When monoclinic ordered Cd0.25Zn0.75O (space group Cm) is calculated with DFT (PBE) (remark: doubtful: it includes the strain energy of another functional's geometry), the enthalpy of formation is -1.3 eV/atom. When monoclinic ScAl2In3N6 (space group P2/m) is calculated with DFT (LDA) (remark: doubtful: it includes the strain energy of another functional's geometry), the ΔH_mix relative to ScInN2 (P2/m) and AlInN2 (P2/m) is 41.34 meV/atom. We ran DFT (r2SCAN) on trigonal ordered CdS0.5Se0.5 (space group P3m1) and found that its cell parameter a is 4.254 Å and its cell length c is 13.86 Å. We ran DFT (PBE) on O substituting for N in WN (space group P3m1) (under +1.2% of biaxial strain in the (0001) plane, 1 in 18) and found that its substitution energy E_sub is -0.5 eV. We ran DFT (PBE) on the point defect Ga_Si in tetragonal ordered Ge0.5Si0.5S2 (space group I-4) (1 out of 5) and found that its substitution energy E_sub is 1.4 eV. When the point defect Bi_Si (site 2 of 2) in tetragonal SrNbRu2Si2 (space group P4mm) (x_Bi = 25%) is calculated with DFT (PBE), the cell parameter a is 4.176 Å, the cell length c is 7.228 Å, the average bond length at the dopant site (4 nearest neighbors) is 2.836 Å and the ΔV_atom/V_atom is 4.602 %. We ran BLYP on the rhombohedral B4N2AsP (11-20) surface (space group R3m) (4.5 Å slab) and found that its electronic density of states near the Fermi level (within about 0.2 eV) is 0.146 states/eV per atom. When a neutral Cd vacancy in CdZnSSe (space group R3m) (28-atom cell) is calculated with AM05, the total spin magnetic moment of the cell is 0.004 μB and the largest single-site spin moment (m_max) is 0.001 μB. When a 2D form of ordered Sn0.5Si0.5CrSe3 is calculated with r2SCAN+rVV10, the largest single-site spin moment (m_max) is 2.970 μB. When a sheet of Ge2SSe (space group Pmc21) (1 layer) is calculated with HSE06@PBE, the E_vac − E_CBM is 3.1 eV. When the wurtzite GaAs (10-10) surface (space group P6_3mc) (3.4 Å slab) is calculated with HSE06@PBE, the calculated direct band gap is 2.637 eV. Measurements on bulk GaAs (cubic, F-43m) find a band gap of 1.4 eV (298 K). We ran DFT (r2SCAN) on the point defect As_P in trigonal MgCdPI (space group P3m1) (1 in every 9, with -1% equibiaxial strain parallel to (0001) in the ordered crystal's frame) and found that its substitution energy E_sub is 0.0 eV. We ran MACE-MPA-0 (machine-learned potential) on the monoclinic InAl5 (010) surface (space group C2/m) (13.6 Å slab) and found that its surface energy per unit area is 0.9 J m-2. When the (110) facet of periclase (MgO) (7.4 Å slab) is calculated with HSE06@PBE, the E_vac − E_CBM is 2.4 eV. In experiments on MgO (Fm-3m), the electron affinity is 1 eV. We ran DFT (PBE) on the point defect Ga_Si in hexagonal TaSiC2 (space group P6_3mc) (1 out of 8) and found that its electronic density of states near the Fermi level (within about 0.4 eV) is 0.320 states/eV per atom. When the trigonal Ge2SiC (11-20) surface (space group P3m1) (7.2 Å slab) is calculated with PET-MAD-S 1.6 (machine-learned potential), the surface energy per unit area is 0.9 J m-2. When trigonal TiMo3C2N2 (space group P-3m1) is calculated with DFT (r2SCAN), the electronic density of states near the Fermi level (within about 0.4 eV) is 0.361 states/eV per atom. We ran vdW-DF-C09 on the wurtzite InN (10-10) surface (space group P6_3mc) (9.2 Å slab) and found that its E_vac − E_CBM is 4.7 eV. In experiments on InN (P63mc), the electron affinity is 5.8 eV. We ran DFT (PBE) on orthorhombic TaNb2C3 (space group Immm) and found that its atomic volume is 11 Å^3/atom. When a 2D form of Cr4S3OBr4 is calculated with DFT (PBEsol) (remark: doubtful), the E_vac − E_CBM is 5.2 eV. We ran DFT (PBEsol) on Fe2P-type Pt2Ge (space group P-62m) and found that its atomic volume is 15 Å^3/atom. When the rhombohedral AuAg3 (11-20) surface (space group R-3m) (5.7 Å slab) is calculated with BLYP (remark: doubtful), the electronic density of states near the Fermi level (within about 0.2 eV) is 0.288 states/eV per atom. When the trigonal AgInSn (11-20) surface (space group P3m1) (5.0 Å slab) is calculated with DFT (LDA) (remark: doubtful: it includes the strain energy of another functional's geometry), the surface energy per unit area is 0.7 J m-2. When the point defect P_i^{0} in monoclinic GaAl5P6 (space group Pm) (supercell size: 24 atoms, reference: pure elements) is calculated with DFT (PBEsol), the formation enthalpy is 3.3 eV.